Computed values

1. MgCdSi2P4 [I-4, No. 82], As atom occupying a Si lattice site, Wyckoff 2d, x = 0, y = 0.5, z = 0.75, most favourable chemical potentials for this defect: r²SCAN with HSE06 band edges formation energy for EF in the middle of the band gap 1.09 eV